First-principles data

DFT-r2SCAN gives substitutional Pd on the Co site at the CoSi2(111)/Si(111) interface, type B orientation (1.95×10¹⁴ per cm²) (remark: an idealized interface; this method failed its lab check) an n-type Schottky barrier height of 0.40 eV and a hole Schottky barrier height of 0.38 eV.

r2SCAN with HSE06 band edges predicts that Lu3Si5 in contact with InAs(001) (remark: this method failed a lab check: a barrier's change between two contacts on one III–V crystal; this method failed a lab check: a barrier's change between two nitrides or other such compounds on Si or Ge) has an n-type Schottky barrier of -0.48 eV and a p-type Schottky barrier of 0.73 eV.

r2SCAN+rVV10 with HSE06 band edges gives the Nb(110)/As2Te3(201) interface (remark: this method failed a lab check: a barrier's change between two metals on one substrate) an n-type Schottky barrier of 0.24 eV and a p-type Schottky barrier of 0.42 eV.

r2SCAN+rVV10 with HSE06 band edges predicts that monolayer phosphorene on NiSi2(111) (remark: the sheet didn't stay whole; this method failed a lab check: a barrier's change between two contacts, against spectra) has an n-type Schottky barrier of 0.444 eV and a p-type Schottky barrier of 1.073 eV.

r2SCAN with HSE06 band edges gives YIr on ZnO(0001) (remark: this method failed its lab check) an n-type Schottky barrier of -0.08 eV and a p-type Schottky barrier of 2.58 eV.

r2SCAN+rVV10 with HSE06 band edges predicts that the HfO2(111) (baddeleyite structure)–CoAl(110) interface has an n-type Schottky barrier of 1.74 eV.

r2SCAN+rVV10 with HSE06 band edges gives the LaCd(110)/BeTe(110) interface (remark: this method failed a lab check: a barrier's change between two metals on one substrate) an n-type Schottky barrier of 1.01 eV and a p-type Schottky barrier of 1.38 eV.

r2SCAN with HSE06 band edges gives ErSi in contact with AlGaSb2(001) (remark: this method failed a lab check: a barrier's change between two contacts on one III–V crystal; this method failed a lab check: a barrier's change between two nitrides or other such compounds on Si or Ge; 4f levels left out) an n-type Schottky barrier of 0.35 eV and a p-type Schottky barrier of 0.50 eV.